compound  space group  system  functional  calculated bandgap energy [eV]
Ga6AsP5  No. 21  +1.6% [010] uniaxial strain  LDA  1.32
Zr2Mo2CrC5  No. 160  -  HSE  0.00
BaZn2  C2/c  -  GGA-PBEsol  0.00
C4H10N4Se2  No. 2  at a pressure of 4 GPa  HSE06+D3  3.82